| compound | space group | system | functional | remark | result |
|---|---|---|---|---|---|
| Si | - | Ga–S complex (Ga_{Si}–S_{Si}), charge 0, spin 1/2, about C3v symmetry, nucleus: Si with 4 Si at 2.35 to 2.37 Å, 3.78 Å from the atom with the most spin, mean of 6 alike | r2SCAN on HSE06 geometries | probably depends on the cell's size | local spin population from Voronoi analysis 0.013 electrons |
| GaN | - | F–Mn complex (F_{N}–Mn_{Ga}), charge +2, spin 2, about Cs symmetry, nucleus: F with 3 Ga at 2.17 to 2.22 Å and 1 Mn at 2.29 Å, part of the defect, 2.29 Å from the atom with the most spin | PBEsol on HSE06 geometries | - | local spin population from Voronoi analysis 0.069 electrons |
| α-Al2O3 | R-3c | Zn on Al's site next to interstitial H, charge +1, spin 1/2, about C1 symmetry, nucleus: Al with 6 O at 1.84 to 1.95 Å, 1.93 Å from the atom with the most spin | PBEsol on HSE06 geometries | - | local spin population from Voronoi analysis -0.003 electrons |
| zincblende SiGe | - | Ta on the Si site, an ordered alloy, charge -1, spin 1, about Td symmetry, nucleus: Ta with 4 Ge at 2.52 Å, part of the defect and with the most spin | r2SCAN on HSE06 geometries | - | local spin population from Voronoi analysis 1.332 electrons |
| 4H-SiC | - | Ir interstitial, 4H polytype, charge 0, spin 1/2, about C1 symmetry, nucleus: Si with 3 C at 1.81 to 2.03 Å and 1 Ir at 2.14 Å, 2.87 Å from the atom with the most spin | r2SCAN on HSE06 geometries | - | local spin population from Voronoi analysis 0.027 electrons |
| GaP | - | Si–H complex (Si_{Ga}–H_{i}), charge +1, spin 1/2, about C3v symmetry, nucleus: Ga with 4 P at 2.34 to 2.35 Å, 2.34 Å from the atom with the most spin, mean of 3 alike | DD-PBE0 on HSE06 geometries | this charge is never the stable one | local spin population from Voronoi analysis 0.004 electrons |
| HfZrO4 | Pc | Al–W complex (Al_{Zr}–W_{Hf}), polar orthorhombic phase, Hf and Zr in alternate (001) planes, charge -2, spin 3/2, about C1 symmetry, nucleus: W with 6 O at 2.08 to 2.24 Å, part of the defect and with the most spin | DFT-HSE06 | - | local spin population from Voronoi analysis 2.210 electrons; PAW-sphere s spin population of the atom 0.120 electrons; p-orbital spin population in the atom's PAW sphere 0.005 electrons; atomic d spin population ρ_d (PAW sphere) 2.043 electrons; N_f↑ − N_f↓ in the atom's PAW sphere 0.002 electrons |
| o-HfO2 | Pca2_1 | W on the Hf site, charge -2, spin 1, about C1 symmetry, nucleus: Hf with 8 O at 2.03 to 2.76 Å, 3.7 Å from the atom with the most spin | r2SCAN on HSE06 geometries | this charge is never the stable one; the electron may be partly the host's own | local spin population from Voronoi analysis 0.009 electrons |
| Ge | - | substitutional Cd, at the measured lattice, charge -1, spin 1/2, about Cs symmetry, nucleus: Ge with 4 Ge at 2.43 to 2.46 Å, 6.28 Å from the atom with the most spin | PBEsol on HSE06 geometries | probably depends on the cell's size; sensitive to the k-mesh | local spin population from Voronoi analysis 0.013 electrons |
| rutile (TiO2) | - | Ir on the Ti site, charge +2, spin 3/2, about D2h symmetry, nucleus: Ti with 6 O at 1.93 to 2.06 Å, 3.63 Å from the atom with the most spin, mean of 4 alike | DFT-HSE06 | - | local spin population from Voronoi analysis 0.000 electrons; atomic d spin population ρ_d (PAW sphere) -0.001 electrons |
| sinoite (Si2N2O) | - | B–C complex (B_{Si}–C_{N}), charge -1, spin 1/2, about C1 symmetry, nucleus: Si with 1 O at 1.63 Å and 3 N at 1.70 to 1.74 Å, 4.2 Å from the atom with the most spin | r2SCAN on HSE06 geometries | - | local spin population from Voronoi analysis 0.003 electrons |
| GaAs | - | Si–vacancy complex (Si_{As}–V_{As}), charge +1, spin 1/2, about Cs symmetry, nucleus: Si with 4 Ga at 2.35 to 2.42 Å, part of the defect, 6.15 Å from the atom with the most spin | r2SCAN on HSE06 geometries | this charge is never the stable one | local spin population from Voronoi analysis 0.002 electrons |
| β-Ga2O3 | C2/m | Ca–vacancy complex (Ca_{Ga}–V_{O}), charge +3, spin 1, on the Ga site with 4 O at a mean 1.84 Å and the O site with 3 Ga at a mean 1.91 Å, about C1 symmetry, nucleus: Ga with 6 O at 1.92 to 2.07 Å, 2.07 Å from the atom with the most spin, mean of 2 alike | PBEsol on HSE06 geometries | - | local spin population from Voronoi analysis -0.006 electrons |
| rutile SnO2 | P4_2/mnm | F–Zn complex (F_{O}–Zn_{Sn}), charge 0, spin 1/2, about Cs symmetry, nucleus: Sn with 6 O at 2.06 to 2.07 Å, 4.81 Å from the atom with the most spin, mean of 2 alike | DD-PBE0 on HSE06 geometries | - | local spin population from Voronoi analysis 0.000 electrons |
| tetragonal SrTiO3 | I4/mcm | Cr on the Ti site, charge 0, spin 1, about C1 symmetry, nucleus: Cr with 6 O at 1.80 to 2.01 Å, part of the defect and with the most spin | r2SCAN on HSE06 geometries | some of the distortion may be the host's own | local spin population from Voronoi analysis 1.871 electrons |